Simulation summary

crystal, case, method, remark, result
"α-Al2O3 (0001) (hydroxylated, bridging OH: 15.3 nm⁻²)", "C atom (in a molecule with no bond to the surface; bonded to 3 H and C; one of 6 alike) of intact adsorbed Ir(acac)3, adsorbed at a surface density of 0.73 × 10¹⁴ per cm²", PBEsol ΔSCF on r²SCAN+rVV10 geometries, not checked against measurements, core-level C 1s binding-energy shift (relative to C bonded to 3 H and C in gaseous Ir(acac)3) -0.89 eV
"hydroxylated monoclinic HfO2(-111), with 2.3 terminal OH, 2.3 bridging OH and 2.3 H2O per nm²", "C atom (in C9H17N2Zr; bonded to H, 2 C and Zr; one of 5 alike) of the adsorbed product of the step O-H* + ZrCp(NMe2)3 → O-Zr(C5H5)(NMe2)2* + HNMe2, coverage 0.76 per nm²", r²SCAN ΔSCF on r²SCAN+rVV10 geometries, not checked against measurements; the product may have lower forms, "C 1s ΔBE relative to C bonded to H, 2 C and Zr in gaseous CpZr(NMe2)3 -0.50 eV; initial-state part of the C 1s shift (relative to C bonded to H, 2 C and Zr in gaseous ZrCp(NMe2)3) 0.30 eV; final-state (screening) part of the C 1s shift (relative to C bonded to H, 2 C and Zr in gaseous ZrCp(NMe2)3) -0.80 eV"